Within PBEsol, LiFeBr$_2$I$_2$ [C2] (biaxially strained by +0.75% in the (001) plane) (remark: doubtful) is found to have a m$_h$* (harmonic average over directions) of 1.584 m₀.

Within rev-vdW-DF2, SrIn2O4 [R-3m] is found to have a C33 of 196.1 GPa, a C44 of 35.92 GPa and a Hill-averaged Poisson ratio of 0.360.